crystal & symmetry & method & n_o & n (E ∥ c) \\
\hline
W7MoSe16 & P-6m2 & r2SCAN and r2SCAN+rVV10 & 3.822 & 2.524 \\
BaLaScO4 & I4mm & r2SCAN meta-GGA & 2.092 & 2.150 \\